First-principles data

At the r2SCAN + transition-state theory with r2SCAN vibrations level, the silicon vacancy on the silicon-terminated (112) face of MoSi₂ (C11b) (top atoms rearranged into the most stable geometry found in the bulk-terminated surface cell) (remark: this method missed its lab check on pure metals' adatoms; may depend on the cell's size; this form of the face wouldn't be stable in equilibrium; may not be converged with the cell's size) shows a log10(δD_s / cm³ s⁻¹) at 100 °C along [11-1], stoichiometric crystal of -34.9, a log10(δD_s / cm³ s⁻¹) at 300 °C along [11-1], stoichiometric crystal of -25.8 and a log10(δD_s / cm³ s⁻¹) at 400 °C along [11-1], stoichiometric crystal of -23.3.